Crystal & Space group & Case & Method & Remark & Result \\
\hline
monoclinic Mg2Cd4Zn2PTe7 & Cm & large pair separation & r2SCAN & - & closest separation of the P atom pair 7.782 Å \\
triclinic BeZn3HgTe5 & P1 & - & r2SCAN & - & direction-averaged hole mass m_h (harmonic mean) 0.230 m_e; formation energy referenced to the I-4 phases of BeZn4Te5 and BeHg4Te5 3.519 meV/atom \\
Mo3S3SeTe2 & Cm & - & rVV10 & - & CBM effective mass 0.77 m_e \\
monoclinic Fe5Pd7 & C2/m & - & PBEsol & - & v_L (polycrystal) 5.143 km/s; polycrystalline shear wave velocity 2.443 km/s; Debye temperature from elastic constants 343.5 K \\
Co2Ni3 & R-3m & (0001) surface, 10.0 Å film & r2SCAN & - & work function Φ 4.77 eV \\
Nb6VPd & I4/mmm & Pt substituting for Pd, 1 in 4 & r2SCAN & - & substitution energy E_sub -1.09 eV \\
tetragonal SrScP & P4/nmm & - & PBEsol & - & formation energy from the elements -0.96 eV/atom \\
Cs2Y2S3Te & P3m1 & (11-20) surface, 6.2 Å film & PBEsol & - & calculated bandgap energy 1.46 eV \\
Zr2TaSi2 & P4/mbm & (100) surface, 6.8 Å film & PBEsol & - & surface energy σ 2.80 J/m² \\
tetragonal Sc4SiS3 & I4/mmm & substitutional P impurity at the S site (site 1 of 2), 1/12 substitution & r2SCAN & - & N(E) within ~0.4 eV of E_F 0.338 states/eV per atom \\
hexagonal Mg3Ir2CuIn3 & P-62m & substitutional Ca impurity at the Mg site, 1/9 substitution & PBEsol & - & substitution energy E_sub -0.08 eV \\
ThCr2Si2-type SrCo2Si2 & I4/mmm & (100) surface, 7.8 Å film & BLYP & doubtful: it includes the strain energy of another functional's geometry & surface energy σ 1.08 J/m² \\